Calculated properties

r²SCAN+rVV10 gives In-substituted rutile TiO2 with interstitial hydrogen (8-f.u. supercell, 2 In_Ti, 2 H_i) (lowest-energy configuration found, zero stress, space group Pm) (remark: not checked against measurements; another form of the cell is lower in this method) an effective number of nearest neighbors around In of 6, a maximum displacement of indium atoms from their ideal sites of 0.06 angstrom, a maximum displacement of oxygen atoms from their ideal sites of 0.21 angstrom, a mean distance between hydrogen and its coordinating neighbours of 0.979 angstrom, a shortest nearest-neighbour bond length at H sites of 0.979 angstrom and an effective number of nearest neighbors around H of 1.